Computed values

formula & system & functional & remark & oxygen-17 quadrupolar coupling C_Q [MHz] \\
\hline
glassy InGaZnO₄ & O atom (bonded to 2 Ga and 1 Zn; 3.49 Å from the defect) at an O vacancy holding one H (charge +1; as H on metal; the missing O was bonded to 1 In and 3 Zn; nearest metals Zn at 1.8 Å, Zn at 2.0 Å, In at 2.2 Å, Zn at 2.6 Å and Ga at 3.3 Å) & LAK on r2SCAN geometries & such values missed their lab check; a learned potential made the glass & 4.54 \\